First-principles data

Compound, Symmetry, Theory, Result
Yb2P2O7, C2/m, r2SCAN, electron effective mass in a direction tilted 16 degrees from the a axis 0.62 mₑ; electron mass parallel to the b-axis 0.69 mₑ; electron effective mass at 16° from c* 0.73 mₑ
AgScGeS3, Cmcm, r2SCAN, bulk modulus 48 GPa